formula; symmetry; case; method; result
monoclinic Ge2HfO8Sn; C2/m, #12; -; WC; calculated smallest direct gap 1.839 eV
tetragonal Cl5Cs2In; P4/mmm, #123; uniaxial strain ∥ [100]: -0.5%; HSE06; "calculated smallest direct gap 4.397 eV; E_strain 0.048 meV per atom; longitudinal stress in uniaxial tension (+) or compression (−) -0.086 GPa"